Computed values

According to r²SCAN, pyrite-type plumbic oxide has a states at the Fermi level of 0.043 per eV per atom.
At the r2SCAN shifted to the HSE06 gap + SOC level, BaSr$_2$UO$_6$ [Pc, monoclinic] shows a refractive index at long wavelengths of 1.91, an electronic permittivity of 3.64, a refractive index at 589 nm of 1.94, a birefringence at long wavelengths of 0.021, a birefringence at 589 nm of 0.022 and a Abbe number of 35.
At the r²SCAN level, YZn2In2 [I4/mmm] shows a permittivity at 633 nm (ε1) of 4.0 and a permittivity at 633 nm (ε2) of 29.
According to r²SCAN, V$_2$AlN [P6$_3$/mmc, hexagonal] has a mean Bader charge (V) of 0.93 e, a mean Bader charge (Al) of -0.16 e and a mean Bader charge (N) of -1.69 e.